| Compound | Space group | System | Functional | Net magnetic moment [μB/atom] |
|---|---|---|---|---|
| VMoS4 | P-6m2 | on the lattice of TaMoS4 | r²SCAN+rVV10 | 0.16 |